First-principles data

We ran DD-PBE0 on HSE06 geometries on the Ba_Hf–Ta_Hf center in monoclinic HfO2 (charge -2, spin 1/2, about C1 symmetry, nucleus: Hf with 7 O at 2.04 to 2.24 Å, 4.02 Å from the atom with the most spin) (remark: hardly checked against measurements for such a metal; the isotropic part lacks core polarization) and found that its A_iso(¹⁷⁷Hf) is 5.77 MHz and its ¹⁷⁷Hf anisotropic hyperfine parameter b (A∥ = a + 2b) is 0.47 MHz.